DFT results

| formula | space group | case | functional | result |
|---|---|---|---|---|
| TiCr2Mn | F-43m | - | HSE | density of states within about 0.4 eV of the Fermi level 0.628 states/eV per atom |
| NbMoCo4 | P-6m2 | neutral Mo vacancy, 36-atom cell | GGA-PBEsol | density of states within about 0.4 eV of the Fermi level 1.466 states/eV per atom; spin polarisation near the Fermi level -5.55 %; net spin moment of the cell 9.268 μB; largest spin moment on one atom 0.658 μB |